Computed values

Formula; Case; Method; Remark; Result
low-density amorphous InGaZnO4 (4.75 g/cm³); "O atom (bonded to 1 In, 2 Ga and 1 Zn; 2.97 Å from the defect) at an O vacancy (charge +2; the missing O was bonded to 1 In, 1 Ga and 2 Zn; nearest metals Zn at 2.0 Å, Ga at 2.1 Å, Zn at 2.1 Å, In at 2.9 Å and Zn at 3.1 Å)"; LAK on r²SCAN geometries; "such values missed their lab check; a learned potential made the glass"; NQCC C_Q for ¹⁷O -3.48 MHz
amorphous In-Zn-O with In:Zn = 1:3; O atom (bonded to 4 Zn at 1.90 to 2.05 Å), defect-free quenched configuration #4; r2SCAN meta-GGA; "such values missed their lab check; a learned potential made the glass"; "NQCC C_Q for ¹⁷O 1.67 MHz; quadrupole asymmetry parameter η 0.14"